Calculated properties

Compound	Space group	Case	Functional	Remark	Result
low-density amorphous InGaZnO₄ (4.75 g/cm³)	-	O atom (neighbours Ga at 2.03 Å (which has 5 O), In at 2.09 Å (5 O), In at 2.16 Å (4 O), Zn at 2.21 Å (4 O)), defect-free, quenched sample 1, 1 eV broadening, energy scale calibrated to ZnO's measured peak	LAK with a full core hole on r2SCAN geometries	such values missed their lab check; a learned potential made the glass	leading-edge position of the O K-edge XAS at σ_abs = 0.25 Mb 531.77 eV; O K-edge absorption centroid position in the 528–548 eV window 538.31 eV; O K-edge XANES peak energy (peak 1 of 3) 533.5 eV; O K-edge absorption peak energy (2nd of 3 peaks) 536.1 eV; O K-edge XANES peak position (peak 3 of 3) 538.0 eV
α-quartz SiO2	P3221	C on Si's site next to interstitial H, charge -1, C1 symmetry, local vibrational mode: the highest of 6, mainly a stretch of C-H	r²SCAN	-	harmonic wavenumber 3008 cm-1; ω_harm (defect H → D) 2237 cm-1; vibrational frequency in the harmonic approximation with the defect's C labelled as ¹³C rather than ¹²C 2997 cm-1
the gas-phase dissociative ionization e⁻ + Ni(EtCp)(OH) → Ni(EtCp)⁺ + OH + 2 e⁻	-	-	PBE0-D3(BJ)//ωB97X-D3(BJ)	not checked against measurements; a ground state's spin is unsure	thermodynamic threshold energy at 0 K 10.61 eV
clean α-Al₂O₃(0001) surface	-	F atom (bonded to B; one of 2 alike) of intact adsorbed BF3, coverage 0.73 per nm²	HSE06 ΔSCF on r2SCAN+rVV10 geometries	not checked against measurements; partly dissociated, with a bond stretched by over 18%	ΔBE(F 1s) vs. F bonded to B in BF₃(g) -3.52 eV
hydroxylated monoclinic HfO₂(-111) surface (2.3 terminal OH/nm², 2.3 bridging OH/nm²)	-	F atom (bonded to Hf of the surface; accepting an H bond from O) of reacted HF (split into F (on Hf) and H (on O)), coverage 0.76 per nm²	r2SCAN ΔSCF on r2SCAN+rVV10 geometries	not checked against measurements; other products may be lower	ΔBE(F 1s) vs. F bonded to H in HF(g) -4.84 eV; ΔBE_initial(F 1s) vs. F bonded to H in HF(g) -1.20 eV; final-state component ΔE_final of the F 1s shift from F bonded to H in HF gas -3.64 eV
aqueous [Ga(NH3)6]³⁺	-	octahedral, singlet	B3LYP-D4/C-PCM with no outer waters	-	highest vibrational wavenumber in the harmonic approximation 3547 cm-1
RuO(chd)* → RuO* + chd* on the Ru(10-15) surface	-	chd: 1,3-cyclohexadiene	rev-vdW-DF2	this method missed its lab check	activation energy from the adsorbed reactant 0.52 eV
chlorine substituting for oxygen in amorphous indium gallium zinc oxide (In:Ga:Zn = 1:1:4)	-	at an O site originally bonded to Zn at 1.94 Å, Zn at 1.99 Å, Zn at 2.01 Å, Zn at 2.02 Å, Fermi level at the conduction band minimum, against ½Cl2 and ½O2	r²SCAN	a learned potential made the glass; not checked against measurements; one site in one model; may include the glass's own relaxation	defect formation energy E^f[X^q] for q = +1 0.49 eV
clean (100) surface of TiN	-	reaction Mo(MeCp)(CO)2(NO) → O* + C8H7MoNO2* (Mo(MeCp)(CO)2(NO) = dicarbonyl(methylcyclopentadienyl)(nitrosyl)molybdenum) at a full inhibitor layer of acetylacetone (enol) (bound by Hacac → C5H7O2* + ½ H2; 3.4 per nm²), 1.78 nm² cell	optB88-vdW//r2SCAN+rVV10	not checked against measurements; a product has no bond to the surface, and might desorb; its electronic state is in doubt	reaction energy from the separated reactants to the adsorbed products -1.19 eV
an isolated pair of neutral Ne and Se atoms	-	lowest electronic state found, head-on collision, by centre-of-mass energy	scalar-relativistic Hartree-Fock	not checked against measurements	classical turning point at 1000 eV 0.4404 angstrom; classical turning point at 3000 eV 0.289 angstrom
the gas-phase dissociative ionization e⁻ + IrMeCl → IrMe + Cl⁺ + 2 e⁻	-	-	CCSD(T)//ωB97X-D3(BJ)	not checked against measurements; a ground state's spin is unsure	thermodynamic threshold energy at 0 K 16.17 eV
amorphous indium gallium oxide with an atomic In:Ga ratio of 1:1	-	In atom (bonded to 5 O; to 6 O without the defect; 2.39 Å from the defect) at an O vacancy holding two H (charge +2; as one H on metal and a hydroxyl; the missing O was bonded to 1 In and 2 Ga; nearest metals Ga at 1.8 Å, Ga at 1.9 Å, In at 2.4 Å, Ga at 3.4 Å and In at 3.8 Å)	LAK on r2SCAN geometries	such values missed their lab check, which had only other elements; a learned potential made the glass	¹¹⁵In quadrupolar coupling constant C_Q 288 MHz
bare Pt(111)	-	reaction Mo(cht)(CO)3 → Mo(cht)(CO)2* + CO* (Mo(cht)(CO)3 = tricarbonyl(cycloheptatriene)molybdenum), 1.07 nm² cell	optB88-vdW//r2SCAN+rVV10	r2SCAN+rVV10 missed its lab check on barriers; its electronic state is in doubt	apparent activation energy relative to the separated reactants -2.86 eV
CH3CH(CH3)O adsorbed on Si-terminated C49-TiSi2(021) (axes a < c < b)	-	-	rev-vdW-DF2	-	net adsorbate charge (Bader partitioning of the electron density) -0.81 e; ΔΦ upon adsorption (1 adsorbate per 1.36 nm²) -0.57 eV; maximum harmonic vibrational wavenumber of the adsorbate 3022 cm-1
MoO₂Cl₂ adsorbate on Si(111) with a complete Si–H termination layer	-	coverage 0.87 per nm², intact	RPBE-D3//r2SCAN+rVV10	not checked against measurements; at best metastable, as a reacted form is lower in r2SCAN+rVV10	adsorption energy (negative if bound) -0.35 eV
gas-phase dissociative ionization e⁻ + SnH2(iPr) → SnH(iPr)⁺ + H + 2 e⁻	-	-	PBE0-D3(BJ)//ωB97X-D3(BJ)	not checked against measurements	thermodynamic threshold energy at 0 K 9.49 eV
MoOBr₃* → MoBr₃* + O* on the Si-terminated Mo₃Si(110) surface	-	-	harmonic transition-state theory on rev-vdW-DF2	this method missed its lab check on barriers	log10 kf(200 °C) in s⁻¹ 4.5; log10 kf(300 °C) in s⁻¹ 6.1; log10 kf(400 °C) in s⁻¹ 7.2; lg(k_rev/s⁻¹) at 300 °C, site-normalised, unit coverages 4.4
(Al, P) co-doped rutile TiO₂ with 1 Al and 1 P on Ti sites in 16 formula units	-	lowest arrangement found, stress-free, space group P1, the ideal rutile cell's axes a ≤ b	PBEsol	the same calculation in PBEsol on the r2SCAN+rVV10 structure missed its lab check; the rutile cell can't hold a distortion that may lower it	optical relative permittivity parallel to a 6.21; ε^∞_bb 6.27; electronic (ion-clamped) permittivity along c 7.48
anatase-type TiO₂ containing 1 oxygen vacancy and 2 Ti-site B for every 12 formula units	-	lowest arrangement found, stress-free, space group P1, the ideal anatase cell's axes a ≤ b	PBEsol	not checked against measurements; an anion lies between two sites, so this means little; includes local shifts around the defects	site-averaged Ti polar displacement δa 0.009 angstrom; avg. Ti polar shift ∥ b 0.010 angstrom; average polar shift of Ti in the c direction 0.043 angstrom
GeRuSc	P-62m, #189	r2SCAN structure	r2SCAN + SOC	-	⟨vF⟩ 4.53 ×10⁵ m/s
layered h-Al₀.₆₇Sc₀.₃₃N (constrained flat) with 18.8 cat.% Zn and charge-compensating nitrogen vacancies (6.25% of N sites)	-	stress-free, one quasi-random Al23Sc16Zn9N45 cell	HSE06 on r2SCAN+rVV10 geometries	not checked against measurements	VBM relative to wurtzite, aligned at the anions 0.51 eV; LUMO level relative to the wurtzite phase's LUMO, aligned at the anions 0.24 eV
cubic O₃Y₂	Ia-3, #206	F_O-V_Y pair, charge -2, on the Y site with 6 O at 2.28 Å, atom: Y with 5 O at 2.12 to 2.36 Å and 1 F at 2.40 Å, 2.4 Å from the defect	r2SCAN ΔSCF	such values missed their lab check, which had only other elements	Y 3d core-level shift relative to the same site in the perfect crystal -0.44 eV; Y 3d binding energy minus its site-averaged value in the defect-free lattice -0.47 eV; Y 3d BE shift due to initial-state effects, relative to the same lattice site in the pristine bulk -0.47 eV; core-hole screening component of the yttrium 3d XPS chemical shift vs. the same crystallographic site in the defect-free crystal 0.03 eV
β-Ga₂O₃	-	As_Ga, octahedral Ga site, charge +2, no free-carrier scattering, 1e20 defects/cm³	PBEsol (partly with r2SCAN force constants) + T-matrix and Boltzmann transport	the same calculation in r2SCAN missed its lab check on dopants that give free carriers	average inverse relaxation time for phonon-defect scattering at 1.5 THz (mass term only) 0.0029 ns⁻¹; average inverse relaxation time for phonon-defect scattering at 2 THz (mass term only) 0.012 ns⁻¹; average inverse relaxation time for phonon-defect scattering at 3 THz (mass term only) 0.065 ns⁻¹; average inverse relaxation time for phonon-defect scattering at 4 THz (mass term only) 0.45 ns⁻¹; average inverse relaxation time for phonon-defect scattering at 6 THz (mass term only) 0.33 ns⁻¹
diffusion of the Sc vacancy along the coincidence interface of Al3Sc(111) with O-terminated α-quartz SiO2(0001)	-	matched at 3:4 surface cells, rotated by 30°, SiO2 strained by 1.7% and 1.7%	RPBE	the same calculation in r2SCAN missed its lab check; an idealized interface; a lower structure may exist	activation energy for migration along [10-1] 2.34 eV; activation energy for migration along [-12-1] 2.34 eV; minimum migration barrier over directions, relative to the bulk value -0.89 eV; migration barrier in the easiest direction minus the bulk's, plus the segregation energy -2.15 eV